Computed values

Crystal; Symmetry; System; Method; Remark; Result
intermetallic Co2Pt2Ni3(100); C2/m; slab thickness = 12.0 Å; BEEF-vdW; -; "density of states N(E) averaged over approximately E_F ± 0.2 eV 1.150 states/eV per atom; spin polarization near the Fermi level -77.23 %; largest local magnetic moment (spin contribution) 1.946 Bohr magnetons"
Y3AuAl3Si2; P-62m; -; r2SCAN; -; density of states N(E) averaged over approximately E_F ± 0.2 eV 0.479 states/eV per atom
Pd5Cu4; I4/mmm; (110) surface, 22.7 Å film; HSE06; -; density of states N(E) averaged over approximately E_F ± 0.2 eV 0.379 states/eV per atom
nickel hafnium germanide Ni2HfGe2; P4/nmm; (100) surface, slab thickness = 3.8 Å; r2SCAN; -; density of states N(E) averaged over approximately E_F ± 0.2 eV 0.622 states/eV per atom
TiMo2; P-3m1; -; MS-B86bl; -; "density of states N(E) averaged over approximately E_F ± 0.2 eV 1.019 states/eV per atom; average Fermi velocity 4.016 10⁵ m/s"
intermetallic Mg2IrZn2(110); C2/c; slab thickness = 8.5 Å; HSE06; -; density of states N(E) averaged over approximately E_F ± 0.2 eV 0.293 states/eV per atom
gold tin antimonide AuSn5Sb4; I4/mmm; (100) surface, slab thickness = 4.2 Å; r2SCAN+SOC; doubtful; density of states N(E) averaged over approximately E_F ± 0.2 eV 0.419 states/eV per atom
intermetallic MgSc5Ir4(101); P4/mmm; slab thickness = 12.3 Å; HSEsol; -; density of states N(E) averaged over approximately E_F ± 0.2 eV 0.368 states/eV per atom
hafnium platinum silicide HfPt2Si2; I4/mmm; (100) surface, slab thickness = 5.9 Å; PBEsol; -; density of states N(E) averaged over approximately E_F ± 0.2 eV 0.635 states/eV per atom
intermetallic RhSn4(110); I41/acd; slab thickness = 4.4 Å; HSE03; -; density of states N(E) averaged over approximately E_F ± 0.2 eV 0.372 states/eV per atom
calcium copper oxide CaCuO2; Cmmm; (110) surface, slab thickness = 8.1 Å; PBEsol; -; density of states N(E) averaged over approximately E_F ± 0.2 eV 0.967 states/eV per atom
intermetallic Ir3Cu4Al3(100); P2/m; slab thickness = 16.9 Å; r2SCAN+SOC; -; density of states N(E) averaged over approximately E_F ± 0.2 eV 0.448 states/eV per atom
lanthanum scandium rhodium silicide LaScRhSi2; I-4m2; (100) surface, slab thickness = 4.2 Å; PBEsol; doubtful; density of states N(E) averaged over approximately E_F ± 0.2 eV 0.771 states/eV per atom
yttrium nickel germanide Y2NiGe6; Amm2; -; r2SCAN; -; density of states N(E) averaged over approximately E_F ± 0.2 eV 0.239 states/eV per atom
intermetallic TiRh2; -; (010) slab, thickness: approx. 12 Å; PBEsol; -; density of states N(E) averaged over approximately E_F ± 0.2 eV 0.842 states/eV per atom
Mg2GaAl2; P2/m; (100) surface, 13.0 Å film; r2SCAN+D3(BJ); -; density of states N(E) averaged over approximately E_F ± 0.2 eV 0.381 states/eV per atom